Calculated properties

Q: What does r²SCAN's bands fitted to HSE06's (with spin-orbit coupling) give for CuLiRh2Sn2Zr2 [R3m] (temperature: 600, bands: hse06, carriers: holes, doping: 19)?
A: The band gap of the bands used, in HSE06 with spin-orbit coupling is 0.69 eV.

Q: What does r²SCAN's bands fitted to HSE06's (with spin-orbit coupling) give for Bi3Li5MgSr [R3m] (temperature: 600, bands: hse06, carriers: electrons, doping: 19)?
A: The band gap of the bands used, in HSE06 with spin-orbit coupling is 0.32 eV.

Q: What does r²SCAN's bands fitted to HSE06's (with spin-orbit coupling) give for Co3Ge3IrSb6Te3 [R-3] (temperature: 300, bands: hse06, carriers: electrons, doping: 19)?
A: The band gap of the bands used, in HSE06 with spin-orbit coupling is 0.81 eV.

Q: What does r²SCAN's bands fitted to HSE06's (with spin-orbit coupling) give for Sn3Te5Zn2 [R3m] (temperature: 600, bands: hse06, carriers: electrons, doping: 19)?
A: The band gap of the bands used, in HSE06 with spin-orbit coupling is 0.43 eV.

Task: estimate the r²SCAN's bands fitted to HSE06's (with spin-orbit coupling) result for S2Sc2Se2Te3Y2 [P-1] (temperature: 600, bands: hse06, carriers: holes, doping: 19).
Answer: band gap of the bands used, in HSE06 with spin-orbit coupling 0.66 eV

Task: estimate the r²SCAN's bands fitted to HSE06's (with spin-orbit coupling) result for Ba2C4N2Sr [P2_1/c] (temperature: 900, bands: hse06, carriers: electrons, doping: 19).
Answer: band gap of the bands used, in HSE06 with spin-orbit coupling 2.98 eV

Q: What does r²SCAN's bands fitted to HSE06's (with spin-orbit coupling) give for BCuTe2 [I-42d] (temperature: 900, bands: hse06, carriers: electrons, doping: 19)?
A: The band gap of the bands used, in HSE06 with spin-orbit coupling is 1.61 eV.

Q: What does r²SCAN's bands fitted to HSE06's (with spin-orbit coupling) give for ordered Sn0.5Ge0.5S [P2_1/m]?
A: The band gap of the bands used, in HSE06 with spin-orbit coupling is 1.46 eV.

Task: estimate the r²SCAN's bands fitted to HSE06's (with spin-orbit coupling) result for Al2Au3CuGa2Te8 [P2].
Answer: band gap of the bands used, in HSE06 with spin-orbit coupling 1.63 eV

Q: What does r²SCAN's bands fitted to HSE06's (with spin-orbit coupling) give for BN (boron nitride) [P6_3/mmc] (temperature: 300, bands: hse06, carriers: holes, doping: 19)?
A: The band gap of the bands used, in HSE06 with spin-orbit coupling is 5.62 eV.

Q: What does r²SCAN's bands fitted to HSE06's (with spin-orbit coupling) give for BiRh3S6 [P-31c] (temperature: 900, bands: hse06, carriers: holes, doping: 19)?
A: The band gap of the bands used, in HSE06 with spin-orbit coupling is 0.71 eV.

Q: What does r²SCAN's bands fitted to HSE06's (with spin-orbit coupling) give for Ra2CaWO6 [Fm-3m] (temperature: 900, bands: hse06, carriers: electrons, doping: 19)?
A: The band gap of the bands used, in HSE06 with spin-orbit coupling is 4.25 eV.

Task: estimate the r²SCAN's bands fitted to HSE06's (with spin-orbit coupling) result for KSnSb [P63mc] (temperature: 300, bands: hse06, carriers: electrons, doping: 19).
Answer: band gap of the bands used, in HSE06 with spin-orbit coupling 0.64 eV

Task: estimate the r²SCAN's bands fitted to HSE06's (with spin-orbit coupling) result for Cu4CdZnO8 [I-4] (temperature: 900, bands: hse06, carriers: electrons, doping: 19).
Answer: band gap of the bands used, in HSE06 with spin-orbit coupling 1.83 eV

Q: What does r²SCAN's bands fitted to HSE06's (with spin-orbit coupling) give for stannite Cu2CdSiTe4 [I-42m] (temperature: 600, bands: hse06, carriers: holes, doping: 19)?
A: The band gap of the bands used, in HSE06 with spin-orbit coupling is 1.08 eV.

Task: estimate the r²SCAN's bands fitted to HSE06's (with spin-orbit coupling) result for BaSrHgSn [P4/nmm] (temperature: 300, bands: hse06, carriers: holes, doping: 19).
Answer: band gap of the bands used, in HSE06 with spin-orbit coupling 0.20 eV

Task: estimate the r²SCAN's bands fitted to HSE06's (with spin-orbit coupling) result for PSY [Pnma].
Answer: band gap of the bands used, in HSE06 with spin-orbit coupling 0.86 eV

Q: What does r²SCAN's bands fitted to HSE06's (with spin-orbit coupling) give for SSe5 [C2] (temperature: 600, bands: hse06, carriers: holes, doping: 19)?
A: The band gap of the bands used, in HSE06 with spin-orbit coupling is 1.99 eV.

Task: estimate the r²SCAN's bands fitted to HSE06's (with spin-orbit coupling) result for RbSnGe2As3 [Pnma] (temperature: 300, bands: hse06, carriers: holes, doping: 19).
Answer: band gap of the bands used, in HSE06 with spin-orbit coupling 1.42 eV

Q: What does r²SCAN's bands fitted to HSE06's (with spin-orbit coupling) give for Ge3SeTe2 [P3m1] (temperature: 900, bands: hse06, carriers: electrons, doping: 19)?
A: The band gap of the bands used, in HSE06 with spin-orbit coupling is 0.57 eV.

Q: What does r²SCAN's bands fitted to HSE06's (with spin-orbit coupling) give for SnWO4 [Pnna] (temperature: 900, bands: hse06, carriers: electrons, doping: 19)?
A: The band gap of the bands used, in HSE06 with spin-orbit coupling is 2.05 eV.

Task: estimate the r²SCAN's bands fitted to HSE06's (with spin-orbit coupling) result for AsBi2In2Na2Sb5 [Pmn2_1].
Answer: band gap of the bands used, in HSE06 with spin-orbit coupling 0.48 eV

Task: estimate the r²SCAN's bands fitted to HSE06's (with spin-orbit coupling) result for Rh2Se4Zn [Fd-3m] (temperature: 600, bands: hse06, carriers: electrons, doping: 19).
Answer: band gap of the bands used, in HSE06 with spin-orbit coupling 1.18 eV

Q: What does r²SCAN's bands fitted to HSE06's (with spin-orbit coupling) give for tetradymite-type Bi2Se2Te?
A: The band gap of the bands used, in HSE06 with spin-orbit coupling is 0.19 eV.

Task: estimate the r²SCAN's bands fitted to HSE06's (with spin-orbit coupling) result for Ag2CdGeTe4 [I-4] (temperature: 600, bands: hse06, carriers: electrons, doping: 19).
Answer: band gap of the bands used, in HSE06 with spin-orbit coupling 0.61 eV

Task: estimate the r²SCAN's bands fitted to HSE06's (with spin-orbit coupling) result for CdZnSb4 [P41] (temperature: 600, bands: hse06, carriers: electrons, doping: 19).
Answer: band gap of the bands used, in HSE06 with spin-orbit coupling 1.10 eV

Task: estimate the r²SCAN's bands fitted to HSE06's (with spin-orbit coupling) result for WSe2 [P63/mmc] (temperature: 600, bands: hse06, carriers: holes, doping: 19).
Answer: band gap of the bands used, in HSE06 with spin-orbit coupling 1.12 eV

Task: estimate the r²SCAN's bands fitted to HSE06's (with spin-orbit coupling) result for Ga6LiSi [Imma].
Answer: band gap of the bands used, in HSE06 with spin-orbit coupling 0.85 eV

Q: What does r²SCAN's bands fitted to HSE06's (with spin-orbit coupling) give for Cu2O2Pb [C2/c] (temperature: 600, bands: hse06, carriers: electrons, doping: 19)?
A: The band gap of the bands used, in HSE06 with spin-orbit coupling is 1.57 eV.

Task: estimate the r²SCAN's bands fitted to HSE06's (with spin-orbit coupling) result for CdS3Sn12Te10 [R3] (temperature: 300, bands: hse06, carriers: holes, doping: 19).
Answer: band gap of the bands used, in HSE06 with spin-orbit coupling 0.39 eV

Task: estimate the r²SCAN's bands fitted to HSE06's (with spin-orbit coupling) result for ScSeTe [P-1] (temperature: 600, bands: hse06, carriers: electrons, doping: 19).
Answer: band gap of the bands used, in HSE06 with spin-orbit coupling 0.65 eV

Q: What does r²SCAN's bands fitted to HSE06's (with spin-orbit coupling) give for AlSbTe [Pnma] (temperature: 600, bands: hse06, carriers: electrons, doping: 19)?
A: The band gap of the bands used, in HSE06 with spin-orbit coupling is 1.35 eV.